| Compound | Symmetry | System | Functional | Remark | Result |
|---|---|---|---|---|---|
| β-TeO3 | - | germanium dopant on a tellurium site, 1 in 8 | r²SCAN | - | total magnetic moment per cell 2 μ_B; maximum local spin moment 0.274 μ_B |
| rhombohedral La8As3PSe4 | R-3m | - | r²SCAN+SOC | - | DOS within ~0.4 eV of EF 0.421 states/eV per atom |
| tetragonal lanthanum antimonide (LaSb2) | P4/nmm | (100) facet, 9.0 Å film | N12 | - | DOS within ~0.2 eV of EF 0.466 states/eV per atom |
| Ba4Sr5Ir | I4/mmm | neutral Ba vacancy, 30-atom cell | r²SCAN | - | mean outward relaxation of the nearest neighbours around the defect -0.042 Å; largest displacement magnitude among host-lattice atoms 0.169 Å |
| rhombohedral sodium cadmium tin chloride (Na2CdSnCl6) | R3 | - | r²SCAN | - | a-axis length 6.956 Å; c-axis lattice parameter 18.80 Å |
| tetragonal lithium silver gallium sulfide (LiAgGa2S4) | I-4 | - | DD-PBE0 | - | calculated largest energy gap near the Fermi level 3.279 eV; calculated HOMO-LUMO gap 3.279 eV |
| monoclinic CuZnP2O7 | C2/c | - | HSE | - | magnetization M 0.09 μB per atom |
| tetragonal intermetallic FePt2Au | P4/mmm | - | GGA-PBEsol | - | longitudinal wave speed cL in a polycrystal 4.141 km/s; shear sound speed (polycrystalline) 1.897 km/s; Debye temperature derived from elastic moduli 259.8 K |
| cubic calcium copper iridium oxide (CaCu3Ir4O12) | Im-3 | gold dopant on a copper site, 1 in 6 | GGA-PBEsol | - | ΔE_sub 1.53 eV |
| tetragonal zirconium tantalum vanadium germanide (ZrTaV2Ge2) | P4mm | neutral germanium vacancy (next to 4 Ta, 4 V and 1 Zr), 24-atom cell, from the pure elements | HSE | doubtful: it includes the strain energy of another functional's geometry | E_f 4.53 eV |
| Cu4Zn2Sn2SeS3Te4 | Cm | - | r²SCAN | - | average distance from Sn to its 4 nearest neighbors 2.645 Å |
| ScAu2Al | Fm-3m | neutral Al vacancy, 32-atom cell | HSE | - | DOS within ~0.4 eV of EF 0.372 states/eV per atom |